Simulation summary

uklonskovite (NaMg(SO4)F·2H2O)
functional: r²SCAN
m_e* (20° from [001]): 0.52 m_e
m_e* (20° from a*): 0.53 m_e
m_e*[010]: 0.54 m_e

monoclinic YbGeBr4 [P2/m]
functional: r2SCAN+rVV10
m_e*[010]: 0.33 m_e
electron effective mass m_e* at 11° to [10−1]: 2.4 m_e
electron effective mass m_e* at 17° to [101]: 2.8 m_e

rhombohedral K2Np3SnS8 [R3m]
functional: r2SCAN+rVV10
in-plane electron effective mass m*_ab: 24 m_e
m_e* along c: 26 m_e

rhombohedral SnSbSe [R-3m]
functional: r2SCAN+rVV10
in-plane electron effective mass m*_ab: 0.24 m_e
m_e* along c: 0.55 m_e

rhombohedral K2RhTe3O12 [R-3m]
functional: r²SCAN
in-plane electron effective mass m*_ab: 22 m_e
m_e* along c: 4.4 m_e

Li2Be2S3 [C2/c]
functional: r²SCAN
m_e* (13° from [001]): 0.44 m_e
m_e*[010]: 0.82 m_e
m_e* (13° from a*): 1.3 m_e

rhombohedral Na2SrHgBr6 [R3]
functional: r2SCAN+rVV10
in-plane electron effective mass m*_ab: 0.77 m_e
m_e* along c: 0.75 m_e

ZnSn(BO3)2 [R-3]
functional: r²SCAN
in-plane electron effective mass m*_ab: 0.45 m_e
m_e* along c: 0.92 m_e

monoclinic Dy3NTe3 [P2_1/c]
functional: r2SCAN+rVV10
electron effective mass in a direction tilted 4 degrees from the perpendicular to the ab plane: 0.71 m_e
effective mass of electrons at an angle of 4° to the crystallographic a axis: 1.5 m_e
m_e*[010]: 1.5 m_e

monoclinic AgInP2O7 [P2_1/c]
functional: r²SCAN
electron effective mass m_e* at 10° to [10−1]: 0.45 m_e
m_e*[010]: 0.47 m_e
electron effective mass m_e* at 6° to [101]: 0.49 m_e

tetragonal Cd4TeSeS2 [I-42m]
functional: r2SCAN+rVV10
in-plane electron effective mass m*_ab: 0.13 m_e
m_e* along c: 0.12 m_e

rhombohedral LiPmSe2 [R-3m]
functional: r²SCAN
in-plane electron effective mass m*_ab: 0.42 m_e
m_e* along c: 0.50 m_e